Computed values

Zr₃IrCu₂Zn₃ (P6̄2m, hexagonal) by GGA-PBEsol -> volume per atom 15.8 Å³/atom